Calculated properties

Formula & Case & Theory & Remark & E(TS) − E(adsorbed state) [eV] & Overall activation energy with desorption included, taken as the largest climb from any state to a later one [eV] \\
\hline
amorphous SiO$_2$ (4.1 OH/nm²) & etch step (*O)Si(OH)3 + H2O(g) → *OH + Si(OH)4(g) (H2O breaking the last Si-O back bond, with a neighbouring group of the surface as the proton's relay; once the site has reacted with 1 H2O), initial d(Si–O) = 1.61, 1.62, 1.63, 1.64 Å at one Si site, 1.45 nm² supercell & r2SCAN+rVV10 & this method missed its lab check on barriers; a higher saddle may lie on the way; one patch of a glass that a learned potential made; one site of one small amorphous model; the surface is metastable, as it has a lower form & 1.38 & 1.63 \\